Simulation summary

Compound & Method & Remark & Dissociation energy at 0 K [eV] \\
\hline
gas-phase dissociation HfCl3(NEtMe)⁺ → HfCl2(NEtMe)⁺ (rearranged) + Cl & ωB97M-V//ωB97X-D3(BJ) & not checked against measurements & 3.32 \\